First-principles data

Q: What does one-shot HSE06 on r²SCAN+rVV10 orbitals and geometries give for a free-standing (001) film of 6 cation layers cut from monoclinic (P21/c) Hf0.5Zr0.5O2 (Hf and Zr in alternate planes, 2×1 cell, bare, doped with 1 La for Hf and 1 interstitial H per 53 Å² cell, dopants in the middle layers) (remark: not checked against measurements)?
A: The solution energy E<sub>sol</sub> referenced to h-La<sub>2</sub>O<sub>3</sub>, H<sub>2</sub>O and m-HfO<sub>2</sub> is 0.502 eV per La.